DFT (PBEsol) run on monoclinic CoPtCu2 (space group C2/m, #12) finished: electronic density of states near the Fermi level (within about 0.4 eV) = 0.783 states/eV per atom, spin polarization near EF = -55.71 %, maximum local spin moment = 1.687 μB
rVV10 run on trigonal ZrPt2S2Te4 (space group P3m1, #156), +0.75% biaxial strain in the (0001) plane finished: volume = 25.3 Å3/atom
hybrid DFT (HSE06) run on PbMgS2 (space group R-3m) finished: calculated lowest direct bandgap = 2.017 eV
DFT (r2SCAN) run on trigonal Sn2SiC (space group P3m1, #156), +1% uniaxial strain along [0001] (remark: without LO-TO splitting) finished: highest optical phonon frequency at Γ = 535 cm^-1
hybrid DFT (HSE06) run on TiO2(B) (space group C2/m), +0.5% uniaxial strain along [001] finished: calculated energy gap = 4.37 eV [experimental value: TiO2 (TiO2 (B), C2/m): band gap 3.0 eV (n-type)]
hybrid DFT (HSE06) run on hexagonal Sr2FeAuP2 (space group P-6m2, #187) (remark: not the ground state; doubtful: the run may have ended in a false, metastable or unconverged electronic or spin state) finished: electronic density of states near the Fermi level (within about 0.2 eV) = 0.271 states/eV per atom, spin polarization near EF = -0.81 %
DFT (r2SCAN) run on trigonal Ba3Hf2PbO9 (space group P-3m1, #164) finished: lattice parameter along the a axis = 5.953 Å, lattice parameter c = 7.295 Å, crystal density = 8.307 g cm⁻³, average nearest-neighbor distance = 2.261 Å
hybrid DFT (HSE06) run on monoclinic Ag2SiSe3 (space group P2_1/c, #14), -3.6% uniaxial strain along [010], other dimensions held finished: calculated energy gap = 1.78 eV
hybrid DFT (HSE06) run on NbSiAs (space group P4/nmm) finished: E_f = -0.72 eV per atom
HSEsol run on cubic SrAlF6 (space group Fm-3m, #225), on the lattice of CaAlF6 finished: calculated energy gap = 0.00 eV
DFT (PBEsol) run on Ga4BAs5 (space group I-4m2), +2% uniaxial strain along [100] finished: calculated energy gap = 0.30 eV
MACE-MPA-0 (machine-learned potential) run on KRhO2 (space group R3m) finished: elastic stiffness coefficient c44 = 21.00 GPa, Poisson's ratio from the Hill-averaged bulk and shear moduli = 0.330, vL (polycrystal) = 5.281 km/s, vt (polycrystal) = 2.659 km/s, Debye temperature derived from elastic moduli = 373.2 K